At the optB88-vdW//rev-vdW-DF2 level, the reaction of RhF* with H* forming Rh* and HF* on Rh(111) (remark: this method puts whole depositions too far uphill) shows a reaction energy for separately adsorbed reactants and products of 0.80 eV.
According to PBEsol, randomly placed H atoms on N sites in TaN in Fm-3m (5.8 per 100 lattice sites, or 12% of the N sites) (remark: the perfect host distorts too) has a minimum interatomic distance r$_{min}$ for H-H pairs of 2.88 Å, a d$_{min}$(H–N) of 2.95 Å, a d$_{min}$(H–Ta) of 2.01 Å, a minimum interatomic distance r$_{min}$ for N-N pairs of 2.78 Å, a d$_{min}$(N–Ta) of 2.09 Å and a minimum interatomic distance r$_{min}$ for Ta-Ta pairs of 2.77 Å.
According to transition-state theory on rev-vdW-DF2//r2SCAN+rVV10, the reaction O-H* + HfCp(OMe)3 → O-Hf(C5H5)(OMe)2* + MeOH (HfCp(OMe)3 = (cyclopentadienyl)trimethoxohafnium) on model of the native oxide film on cobalt, wurtzite CoO(0001) with bridging OH at a surface density of 5.7 nm⁻² (1.40 nm² periodic slab, gas held at 10 Pa) (remark: not checked against measurements; this method nearly closes the oxide's gap) has a k$_B$ T² d ln k$_{des}$/dT for the gaseous product at 250 °C of 0.58 eV and a log10 of the desorption rate constant of the gaseous product in s⁻¹ at 250 °C of 11.4.
At the PBE0-D3(BJ)//ωB97X-D3(BJ) level, the gas-phase electron–SiHFCl collision process yielding the SiFCl⁺ fragment ion, a neutral H atom and 2 free electrons (remark: not checked against measurements) shows a thermochemical onset at 0 K of 11.91 eV.
According to HSE06 on r2SCAN geometries, an O atom (bonded to 2 In, 1 Ga and 1 Zn; 2.81 Å from the defect) at interstitial H (charge -1; as H on metal; nearest metals In at 1.9 Å, In at 2.0 Å, Ga at 2.7 Å, Ga at 2.8 Å and Zn at 3.0 Å) in amorphous phase of InGaZnO$_4$ (3 K/ps quench) (remark: such values missed their lab check; a learned potential made the glass; usually not the lowest form at this charge; the sign means little, as η is near 1) has an electric quadrupole coupling constant C_Q of the O-17 nucleus of -2.18 MHz.
According to RPBE//rev-vdW-DF2, the reaction CH3CH* → CH2CH* + H* on Al/Rh-terminated RhAl(110) (remark: not checked against measurements) has a reaction energy for separately adsorbed reactants and products of -0.18 eV.
According to LAK on r2SCAN geometries, an In atom (bonded to 5 O; to 4 O without the defect; 3.37 Å from the defect) at an O vacancy (charge +2; the missing O was bonded to 3 In and 1 Zn; nearest metals In at 2.4 Å, Zn at 2.5 Å, In at 2.6 Å, In at 2.6 Å and In at 3.4 Å) in a-In–Ga–Zn–O with cation ratio In:Ga:Zn = 2:1:1 (remark: such values missed their lab check, which had only other elements; a learned potential made the glass; the sign means little, as η is near 1) has a ¹¹⁵In C_Q of -309 MHz.
At the r2SCAN+rVV10//rev-vdW-DF2 level, CH$_3$NHCH$_2$ on Ru(0001) (remark: the same calculation in rev-vdW-DF2 missed its lab check) shows a formation energy relative to CH$_4$(g), NH$_3$(g) and H$_2$(g) of 0.82 eV.
According to PBEsol, tetragonal (P42/nmc) ZrO2 with Al on 6.25% of the cation sites and compensating vacancies on 1.56% of the O sites (stress-free, one quasi-random Zr30Al2O63 cell) (remark: the same calculation in r2SCAN+rVV10 missed its lab check) has a ⟨ε^S⟩, static relative permittivity of 44.3, a smallest principal component of the clamped static dielectric tensor of 20.7, a middle principal static relative permittivity at fixed strain of 47.9 and a largest principal static ε$_r$ at constant strain of 64.4.
At the rev-vdW-DF2 level, an ordered monolayer of the phosphonic acid C18H39O3P (R-PO(OH)2 → RPO3* + H2, R = octadecyl) on bare (100)-oriented copper surface (surface density 5.26 molecules per nm², 2 in each cell) shows a number of tail bonds in the gauche conformation of 0 per cell, a mean count of surface attachment bonds of 4.5 per molecule and an average distance from the adsorbate's O to the surface Cu atoms it is bonded to of 2.02 Å.
At the DD-r2SCAN level, Mg on Si's site next to a vacancy of C in 4H-SiC in P63mc (on the hexagonal site of Si and the quasi-cubic site of C, net spin 1 μB at charge +1 and 0 μB at charge 0) (remark: such values missed their lab check) shows a vertical transition energy for radiative electron capture, initial charge state +1 of 2.55 eV, a vertical defect-to-conduction-band transition energy, initial charge 0 of 3.36 eV, a vertical transition energy for radiative hole capture, initial charge state 0 of 0.14 eV and a vertical absorption energy for exciting a valence band electron to the defect at charge +1 of 0.95 eV.
According to r2SCAN, a vacancy of O in rutile TiO2 in P42/mnm (charge +2, atom: Ti with 5 O at 1.78 to 1.93 Å, 2.3 Å from the defect) has a Ti Bader charge q (ground state) of 2.27 e and a Ti Bader charge variation ΔQ with respect to the perfect lattice of -0.07 e.
At the LAK on r2SCAN geometries level, an O atom (neighbours Ga at 1.82 Å (which has 3 O), Zn at 1.98 Å (4 O), In at 2.11 Å (5 O); 3.37 Å from the defect) at an O vacancy (charge +1; the missing O was bonded to 1 In, 1 Ga and 1 Zn; nearest metals Ga at 1.9 Å, Zn at 2.3 Å, In at 2.6 Å, Zn at 3.0 Å and In at 3.5 Å) in a-In–Ga–Zn–O with cation ratio In:Ga:Zn = 4:2:3 (remark: a learned potential made the glass; it may ionize in a larger cell; this form is never the stable one in HSE06) shows a s-like net spin within the atom's PAW radius of 0.005 electrons and a p component of the local spin magnetization in the PAW sphere of 0.061 electrons.
At the rev-vdW-DF2 level, solid Ag(C10H22O5)(hfac) (C10H22O5 has SMILES COCCOCCOCCOCCOC) (molecular crystal, SG P21/c, 4 f.u./primitive cell) (remark: this method missed its lab check on differences between like compounds; this functional's sublimation energies depend on the pseudopotentials) shows a magnitude of the static lattice energy (vibrations neglected) of 158.0 kJ/mol, a heat of sublimation at 298 K (approximated as static energy − 2RT) of 153.0 kJ/mol, an energy cost of breaking up the lattice into free molecules without geometry relaxation of 172.4 kJ/mol and a ΔE$_{relax}$ (isolated molecule, crystal geometry → optimized geometry) of -14.5 kJ/mol.
At the HSE06-D3(BJ)//r2SCAN+rVV10 level, the reaction N-H* + Si2Cl6 → N-SiCl3* + SiHCl3 on amorphous Si3N4 with 4.3 NH2 and 4.3 NH per nm² (1.16 nm² cell) (remark: r2SCAN+rVV10 missed its lab check on barriers; a higher saddle may lie on the way; its edge-sharing tetrahedra may be unusually reactive; one patch of a glass that a learned potential made; the slab has a lower form) shows an E$_{TS}$ − E(separated reactants) of -0.68 eV.
At the RPBE ΔSCF on r2SCAN+rVV10 geometries level, a surface Mo atom (bonded to O and 10 Mo, and to O and C of the adsorbate; 1.1 Å below the adsorbate-free surface's top heavy atom) beside intact adsorbed MeCHO on Mo(110), with half a layer of O in threefold hollows (2×1) (coverage 0.89 per nm²) shows a Mo 3d5/2 binding energy (referenced to the Fermi level, calibrated to one measured line) of 228.27 eV and a Mo 3d5/2 binding energy shift relative to the substrate peak of 0.37 eV.
According to HSE06 on r2SCAN+rVV10 geometries, Hf$_{0.5}$Zr$_{0.5}$O$_2$ with the monoclinic P21/c structure, Mg acceptors on 6.25% of the cation sublattice, O-site vacancies (3.12%) providing charge compensation (+2% biaxial strain relative to the polar phase's (001) plane, lowest-energy orientation for this phase, one Hf$_{15}$Zr$_{15}$Mg$_2$O$_{62}$ SQS cell) (remark: not checked against measurements) has a calculated E$_g$ (counting any defect levels) of 5.25 eV.
At the PBEsol level, a rutile cell of 8 TiO$_2$ formula units with 2 Ti replaced with Al and 1 O atom removed ((001) film with in-plane lattice fixed to RuO$_2$, most favorable arrangement found, space group Cm, No. 8, a ≤ b in the ideal rutile frame) (remark: the same calculation in r2SCAN+rVV10 missed its lab check; r2SCAN+rVV10 missed a lab check of how strain shifts anatase's soft mode; undoped rutile TiO2 comes out much too soft) shows a soft-mode frequency ω$_s$ in the a direction of 264 1/cm, a soft TO mode frequency for E ∥ b of 264 1/cm, a soft-mode frequency along the c axis of 123 1/cm, a proportion of the ionic dielectric response along a arising from the soft phonon of 0.12, a Δε$_{soft}$/ε$_{ion}$ along b of 0.12 and a soft-mode share of the c-axis lattice permittivity of 0.19.
At the harmonic transition-state theory on rev-vdW-DF2 level, the reaction Al(N(CH3)2)(MeCp)* → Al(MeCp)* + N(CH3)2* on Al/Sc-terminated Al3Sc(111) (remark: this method missed its lab check on barriers) shows a decadic logarithm of the forward rate coefficient in s⁻¹ at 200 °C of 6.3, a decadic logarithm of the forward rate coefficient in s⁻¹ at 300 °C of 7.6, a decadic logarithm of the forward rate coefficient in s⁻¹ at 400 °C of 8.4 and a base-10 logarithm of the per-site reverse rate constant in s⁻¹ at 300 °C and unit coverages of 8.8.
According to ωB97M-V//ωB97X-D3(BJ), the gas-phase dissociation SnH2Cl⁺ → SnH2⁺ (as loosely held pieces) + Cl (remark: not checked against measurements) has an energy of dissociation at 0 K of 2.75 eV.
At the RPBE on r2SCAN geometries level, a substitutional iron impurity (FeIr) in Ir in Fm$\bar{3}$m, no. 225 shows a Fe magnetic moment of 2.58 μ_B.
According to scalar-relativistic ωB97M-V, an isolated neutral K–In atom pair (pair energy minus the sum of the isolated-atom energies, lowest state found) (remark: not checked against measurements) has an E$_{int}$ at R = 1.2 Å of 69.89 eV, an E$_{int}$ at R = 1.3 Å of 48.68 eV, an E$_{int}$ at R = 1.4 Å of 34.03 eV, an E$_{int}$ at R = 1.5 Å of 23.91 eV, an E$_{int}$ at R = 1.6 Å of 16.91 eV and an E$_{int}$ at R = 1.8 Å of 8.636 eV.
At the r2SCAN+rVV10 level, polar orthorhombic (Pca21) ZrO$_2$ (in-plane lattice fixed to the polar phase's (001) plane at 0% biaxial strain, most stable orientation of this phase) (remark: not checked against measurements) shows a pseudocubic lattice parameter, shortest axis of 5.061 Å, an intermediate pseudocubic lattice parameter of 5.083 Å and a longest pseudocubic axis of 5.271 Å.
According to r2SCAN, an interstitial oxygen atom complexed with an interstitial nitrogen atom (O$_\text{i}$–N$_\text{i}$) in Si (charge-state-specific ground-state geometry) has an algebraically smallest eigenvalue of P$_{ij}$, the elastic dipole tensor, in the -1 charge state with E$_F$ at the valence-band edge (positive if the crystal expands) of -3.1 eV, an intermediate principal value of the elastic dipole tensor (positive = expansive) for charge state -1, Fermi level at the VBM of 3.8 eV and a largest elastic dipole eigenvalue at charge -1, Fermi energy at the valence-band maximum (positive if the lattice expands) of 20.4 eV.
According to LDA, rutile TiO2 with 1 Al for Ti and 1 V for Ti in 16 formula units (lowest arrangement found, stress-free, space group Cm) (remark: not checked against measurements) has a calculated E$_g$ of 1.59 eV.
According to r2SCAN, lithium substituting for indium (LiIn) in bixbyite In$_2$O$_3$ (charge-state-specific ground-state geometry) (remark: not checked against measurements) has an algebraically smallest eigenvalue of P$_{ij}$, the elastic dipole tensor, in the -2 charge state with E$_F$ at the valence-band edge (positive if the crystal expands) of -0.9 eV, an intermediate principal value of the elastic dipole tensor (positive = expansive) for charge state -2, Fermi level at the VBM of -0.1 eV and a largest elastic dipole eigenvalue at charge -2, Fermi energy at the valence-band maximum (positive if the lattice expands) of 0.4 eV.
According to transition-state theory with Eckart tunneling on ωB97M-V//ωB97X-D3(BJ), the gas-phase abstraction Cu(iPr-amd) + H → Cu(CH3CH(CH3)NC(CH3)NC(CH3)CH3) + H2 (iPr-amd: N,N'-diisopropylacetamidinate) (remark: not checked against measurements; in ωB97M-V at 300 °C it's limited by collisions, so only an upper bound; overstated, as the saddle lies below the reactants) has a log10 P$_{rxn}$ (per collision, T = 100 °C, high-pressure limit) of 0.0, a log10 P$_{rxn}$ (per collision, T = 200 °C, high-pressure limit) of 0.0, a log10 P$_{rxn}$ (per collision, T = 300 °C, high-pressure limit) of 0.0 and a log10 P$_{rxn}$ (per collision, T = 400 °C, high-pressure limit) of 0.0.
According to HSE06 on r2SCAN+rVV10 geometries, an isolated slab with 6 metal-atom layers built from bulk P21/c HfO$_2$ in the (001) orientation (26 Å² surface cell, 2 H$_2$O added to each of the top and bottom faces) (remark: this method missed its lab check; sensitive to the arrangement of H; the k-mesh can miss a band edge) has an average bulk-referenced IP of the two surfaces of 6.99 eV.
According to optB88-vdW//rev-vdW-DF2, the reaction CCHCHC* → CHCHC* + C* on Si-terminated C54-TiSi$_2$(111) (remark: the same calculation in rev-vdW-DF2 missed its lab check; the surface itself rearranges; a much lower path may exist) has an E$_a$ from the adsorbed reactant of 1.19 eV.
According to optB88-vdW//rev-vdW-DF2, the reaction CH3NC(CH3)NCH* → CH2NC(CH3)NCH* + H* on Al/Co-terminated CoAl(110) (remark: the same calculation in rev-vdW-DF2 missed its lab check) has an E$_a$ from the adsorbed reactant of 0.88 eV.
According to r2SCAN, an O atom (bonded to 2 In and 1 Ga; 3.82 Å from the defect) at interstitial H (charge -1; as a hydroxyl; nearest metals Ga at 2.3 Å, Ga at 2.8 Å, In at 2.9 Å, Zn at 2.9 Å and In at 3.3 Å) in a-In–Ga–Zn–O with cation ratio In:Ga:Zn = 2:2:1 (remark: not checked against measurements; a learned potential made the glass; metals trap two of the electrons, and in HSE06 such forms are almost never as stable as charge +1; includes a lasting rearrangement of the glass; without the cell's charged background, about 0.2 eV higher per unit of positive charge; with the core hole its sign may differ) has an initial-state O 1s core-level shift (CLS) from the mean O binding energy in the defect-free film of -0.01 eV and an initial-state ΔBE(O 1s) vs. the same atom without the defect of -0.23 eV.
According to transition-state theory on optB88-vdW//r2SCAN+rVV10, MoCl5 adsorbed on a full inhibitor layer of acetic acid (bound by AcOH → C2H3O2* + ½ H2; 6.8 per nm²), less one molecule per cell, on Co (0001), bare (1.47 nm² of surface per supercell) (remark: not checked against measurements; it binds more strongly between the inhibitors; the adsorbed precursor is ionized, so this holds only at about one per cell; with estimated vibrations) has an E$_a$(molecular desorption, 400 °C) in the Arrhenius rate law of 1.58 eV, a log10(k$_{des}$/s⁻¹) for molecular desorption at 250 °C of 1.6, a log10(k$_{des}$/s⁻¹) for molecular desorption at 400 °C of 5.0 and a log10(k$_{des}$/s⁻¹) for molecular desorption at 550 °C of 7.2.